Calculated properties

Task: estimate the DFT-r2SCAN result for Li2ZnBr2I2 (P1).
Answer: polycrystalline shear wave velocity 1.328 km/s and elastic-constant Debye temperature T<sub>D</sub> 140.1 K

Task: estimate the PET-OMAD-S+D3(BJ) (machine-learned potential) result for Li2SnI4 (P1) (P1 order with 62% unlike pairs).
Answer: polycrystalline shear wave velocity 1.303 km/s and elastic-constant Debye temperature T<sub>D</sub> 139.4 K